We ran r2SCAN on the (101) tetragonal YNbO4 surface (#88) (film thickness 14.0 Å) and found that its surface energy σ is 1.23 J m-2.
We ran MACE-MPA-0 (machine-learned potential) on neutral Bi on the La site in LaBiO2Te (#107) (relative to the pure elements, supercell of 25 atoms) and found that its defect formation energy is 5.26 eV.
We ran BEEF-vdW on Co2V2O7 (#12) and found that its maximum atom-resolved spin moment is 2.588 Bohr magnetons.
We ran HSE06 on W8Ge2GaSi13 (#8) (intermediate pair configuration) and found that its electronic density of states near the Fermi level (within about 0.4 eV) is 0.163 states/eV per atom.
When Al2PSb (#26) is calculated with r2SCAN, the computed largest gap near EF is 1.168 eV and the computed gap between the highest occupied and lowest unoccupied levels is 1.168 eV.
We ran HSE06 on the (11-20) FeCo4Ni surface (#156) (film thickness 6.1 Å) (remark: doubtful: the run may have ended in a false, metastable or unconverged electronic or spin state) and found that its work function is 4.21 eV.
When the (111) Mn3Ir surface (#221) (film thickness 8.2 Å) is calculated with LDA (remark: doubtful), the net spin moment is 0.00 μB per atom.
When the (100) LaAg2Si2 surface (#139) (film thickness 4.3 Å) is calculated with LDA, the work function is 3.99 eV.
When Sr2Te3Se3 (#8) is calculated with AM05, the V/N is 28.3 Å³/atom.
We ran SOGGA on TaRhCoZn (#119) and found that its electronic density of states near the Fermi level (within about 0.4 eV) is 0.423 states/eV per atom.
We ran r2SCAN+rVV10+SOC on Pd substituting for Al (next to 8 Al and 4 Ti) in TiAl2 (#141) (dopant: Pd, 12.5%) and found that its electronic density of states near the Fermi level (within about 0.4 eV) is 0.507 states/eV per atom.
When InAl2Ga2P3As2 (#8) is calculated with LDA (remark: doubtful: it includes the strain energy of another functional's geometry), the mixing enthalpy with respect to Imm2 InAl4P3As2 and Imm2 InGa4P3As2 is 2.649 meV atom⁻¹.